At the r2SCAN level, Al4Co3Pt [Im-3m] shows a density of states within about 0.2 eV of the Fermi level of 0.318 states/eV per atom, a spin polarisation near the Fermi level of 35.28 %, a shear modulus (Hill average) of 100.2 GPa, a Young's modulus (Hill average) of 253.4 GPa, an elastic constant C11 of 261.0 GPa and an elastic constant C12 of 138.1 GPa. At the r2SCAN level, Sc2PdSb3 [P-4m2] (-1.5% biaxial strain in the (001) plane) shows a density of states within about 0.2 eV of the Fermi level of 0.544 states/eV per atom, an energy relative to the unstrained cell of 5.143 meV/atom and a mean in-plane stress, positive in tension of -2.420 GPa.